DFT results

formula & space group & method & net magnetization [Bohr magnetons per atom] \\
\hline
Hf2NiAsP & P63/mmc & r2SCAN meta-GGA & 0.00 \\
indium antimonide & #129 & r2SCAN meta-GGA & 0.00 \\
intermetallic Zr4Al2Pb & #65 & r2SCAN meta-GGA & 0.00 \\
FeNb2O6 & P42/mnm & DFT (PBE) & 0.00 \\